monoclinic magnesium mercury sulfide (MgHgS₂) (space group P2₁/m) by HSEsol -> electron band mass 0.23 m_e
monoclinic Ge₃Si₃N₈ (space group C2), on the lattice of Sn3Si3N8 by HSE06 -> electron band mass 0.26 m_e